Ga$_2$Na$_8$O$_7$ (space group P2$_1$/c)
functional: r²SCAN
electron m* at 7° relative to the a axis: 0.39 m₀
effective mass of electrons in the plane perpendicular to that direction: 0.40 m₀